Simulation summary

(2H)_O in low-density a-InGaZnO4 (density 5.53 g/cm³), mean across sites, E_F at CBM, reservoirs ½O2 and ½H2 by DD-PBE0 (remark: a learned potential made the glass; not checked against measurements) → charged-state formation energy (q = +2) 3.65 eV, charged-state formation energy (q = 0) 3.46 eV
reaction Ni(tmeda)Cl2* → Ni(tmeda)Cl* + Cl* on Al/Ni-terminated NiAl(110), tmeda: tetramethylethylenediamine by rev-vdW-DF2 (remark: further bonds break past the saddle) → transition-state Ni–Cl bond length for the bond being broken 2.87 Å, absolute value of the transition-state imaginary frequency, frozen slab 63 cm^-1, net adsorbate charge at the transition state from Bader analysis -0.70 e, zero-point energy correction to the forward activation energy -0.02 eV
bare (0001) face of ruthenium, (1-ethyl-1,4-cyclohexadiene)(ethylbenzene)ruthenium adsorbed on a full inhibitor layer of ethanol (bound by EtOH → C2H5O* + ½ H2; 5.7 per nm²), 1.57 nm² slab cell, gas phase at 10 Pa by transition-state theory on r²SCAN+rVV10 (remark: not checked against measurements; with estimated vibrations) → log10 of the equilibrium site occupancy (fraction of sites) by the intact molecule at 250 °C, neglecting reactions -8.8
monoclinic HfO2 in P21/c, O_i–Ti_Hf, charge +2, atom: Ti with 8 O at 1.92 to 2.24 Å, part of the defect by PBEsol ΔSCF on r²SCAN geometries (remark: such values missed their lab check, which had only other elements) → Ti 2p binding energy minus that of titanium substituting for hafnium in charge state 0 0.56 eV
dissociation of adsorbed CCHCH2CH(O)CHC into adsorbed CCHCH(O)CH2CC and H on W(110) by harmonic transition-state theory on RPBE//rev-vdW-DF2 → log10(k_1/s⁻¹), forward step, T = 200 °C 7.7, log10(k_1/s⁻¹), forward step, T = 300 °C 8.7, log10(k_1/s⁻¹), forward step, T = 400 °C 9.3, 300 °C reverse rate constant per site at unit coverages, log10(k/s⁻¹) 0.5
Zr3Al2 intermetallic in P42/mnm, r2SCAN lattice parameters and atomic positions by DFT-HSE06 → ρλ along the a axis at constant λ 22.6 ×10⁻¹⁶ Ω m², resistivity–mean free path product for transport along c, constant-λ approximation 11.7 ×10⁻¹⁶ Ω m², resistivity-mean free path product ρλ in the constant-λ approximation (from the orientationally averaged conductivity) 17.2 ×10⁻¹⁶ Ω m²
isolated Na⁰–I⁰ atom pair, lowest electronic state found, relative to the separated-atom limit by scalar-relativistic Hartree-Fock (remark: not checked against measurements) → two-body interaction energy at 1.1 Å separation 67.40 eV, two-body interaction energy at 1.2 Å separation 45.59 eV, two-body interaction energy at 1.3 Å separation 31.72 eV, two-body interaction energy at 1.4 Å separation 22.45 eV, two-body interaction energy at 1.5 Å separation 15.90 eV, two-body interaction energy at 1.6 Å separation 11.04 eV
amorphous SiO2 with 4.1 OH per 100 Å² of surface, bis(acetylacetonato)dicarbonylruthenium adsorbed on a full inhibitor layer of bis(dimethylamino)dimethylsilane (bound by SiMe2(NMe2)2 + H* → SiC4H12N* + C2H7N; 2.1 per nm²), less one molecule per cell,, 1.45 nm² supercell by transition-state theory on r²SCAN+rVV10 (remark: not checked against measurements; one patch of a glass that a learned potential made; the reference layer relaxed to a lower form; the slab has a lower form; with estimated vibrations) → Arrhenius activation energy of molecular desorption at 250 °C 0.97 eV, log10 of the prefactor of molecular desorption in s⁻¹ at 250 °C 18.7, log10 of the molecular desorption rate constant in s⁻¹ at 150 °C 7.2, log10 of the molecular desorption rate constant in s⁻¹ at 250 °C 9.4, log10 of the molecular desorption rate constant in s⁻¹ at 350 °C 10.9
chlorine-passivated Si(100)-2×1 surface with a single Cl on every dimer atom, Si atom (in SiH3; bonded to 3 H, and to Si of the surface) of reacted Si2H6 (split into ClH3Si (with Cl from the slab, with no bond to the surface) and SiH3 (on Si)), adsorption density 0.85 nm⁻² by HSE06 ΔSCF on r²SCAN+rVV10 geometries (remark: its lab check passed, but had no case like this; other products may be lower) → Si 2p3/2 core ionization energy (relative to the vacuum level of the surface with no adsorbate, calibrated using one experimental peak) 105.38 eV, Si 2p3/2 chemical shift referenced to the substrate's own Si 2p3/2 line 0.31 eV
benzotriazole adsorbed on bare Mo(110), coverage 0.89 per nm², intact by rev-vdW-DF2 → minimum C-Mo distance between adsorbate C and surface Mo 2.20 Å
hydroxylated alpha-Al2O3 (0001) surface with 15.3 bridging OH groups per square nanometre, reaction O-MoCl4* + H2O → O-MoCl3(OH)* + HCl (co-reactant's ligand exchange; following O-H* + MoCl5 → O-MoCl4* + HCl; the grafted Mo is bonded to one O of the surface), 1.37 nm² surface cell by transition-state theory on r²SCAN+rVV10 (remark: this method missed its lab check on barriers; the products lie above the transition state) → lg(k/s⁻¹), adsorbed state → TS, at 300 °C 5.1, lg(k/s⁻¹), adsorbed state → TS, at 400 °C 6.2
β-Si3N4 (0001) surface with NH2 and NH densities of 6.0 and 6.0 nm⁻², respectively, reaction N-H* + WF6 → N-WF5* + HF (first ligand exchange), 1.50 nm² surface cell by HSE06-D3(BJ)//r²SCAN+rVV10 (remark: r2SCAN+rVV10 missed its lab check on barriers; other bonds change too) → activation energy from the adsorbed state 1.04 eV, apparent activation energy (TS relative to the separated reactants) -0.05 eV, reverse activation barrier measured from the adsorbed final state 0.83 eV, ΔE‡_overall, largest rise from any state to a subsequent one, desorption step included 1.04 eV